Simulation summary

* removal of PF₃ from gaseous RuH(PF₃)₂ to leave RuH(PF₃): B2GP-PLYP-D3(BJ)//ωB97X-D3(BJ) (remark: not checked against measurements) BDE at 0 K 1.80 eV
* the gas-phase dissociation GaF3(CO) → GaF2(CO) + F: ωB97M-V//ωB97X-D3(BJ) (remark: not checked against measurements) BDE at 0 K 5.36 eV